DFT results

| crystal | case | theory | remark | isotropic hyperfine coupling constant a_iso for ⁶³Cu [MHz] |
|---|---|---|---|---|
| monoclinic hafnium oxide | complex of calcium incorporated on the hafnium sublattice and copper in an interstitial position (Ca_Hf–Cu_i), charge 0, spin 1/2, about C1 symmetry, nucleus: Cu with 4 O at 1.90 to 1.94 Å, 1 Ca at 2.52 Å and 1 Hf at 2.58 Å, part of the defect and with the most spin | DD-PBE0 on HSE06 geometries | transition-metal guests' couplings missed their lab check; much of the isotropic part may be the PAW potential's error; the orbital term is left out, and may be large | -356 |
| B4 zinc oxide | complex of copper incorporated on the zinc sublattice and sulfur incorporated on the oxygen sublattice (CuZn–SO), charge 0, spin 1/2, about Cs symmetry, nucleus: Cu with 3 O at 1.91 to 2.12 Å and 1 S at 2.22 Å, part of the defect and with the most spin | DD-PBE0 on HSE06 geometries | transition-metal guests' couplings missed their lab check; much of the isotropic part may be the PAW potential's error; the orbital term is left out, and may be large | -194 |